Computed values

HSE06 hybrid DFT run on Ge6N7 [P6/m, No. 175] finished: calculated minimum direct energy gap = 2.95 eV
the study of a defect (r2SCAN, against HSE06's band edges, with one trapped carrier's self-interaction removed) run on ZnRbP [P6_3/mmc, No. 194], beryllium interstitial (Be_i) finished: formation energy of the defect with the Fermi level at mid-gap, under growth conditions that favour it = 2.31 eV, formation energy of the interstitial with the Fermi level at midgap, referenced to the pure element = 2.19 eV
r2SCAN meta-GGA run on Mn2O3 (manganese sesquioxide) [Pbcn, No. 60] finished: E_form = -2.01 eV/atom; vs experimental value: Mn2O3 (phase not stated): formation enthalpy -959 kJ/mol (298 K)
r2SCAN meta-GGA run on Ga2La6Ge [P-62m, No. 189] finished: shear modulus = 16 GPa, Young's modulus = 42 GPa
r2SCAN+rVV10 run on Zr(CO3)(OH)2 [P21] finished: volume per atom = 8.3 Å3/atom
r2SCAN meta-GGA run on Zr3La2N4 [R-3m, No. 166] finished: E_form = -1.57 eV/atom
r2SCANh run on V8TaSn2GdO28 [P-1, No. 2] finished: calculated minimum direct energy gap = 3.80 eV, volumetric mass density = 3.58 g/cm3, energy above the lowest-energy combination of other phases = 9 meV atom⁻¹
r2SCAN+rVV10 run on InSe (indium monoselenide) [P-3m1, No. 164] finished: E_form = -0.65 eV/atom; vs experimental value: InSe (phase not stated): formation enthalpy -118 kJ/mol, or -0.6115 eV/atom (powder, 298.15 K, uncertainty 13 kJ/mol, auxiliary data not documented, oxygen combustion calorimetry)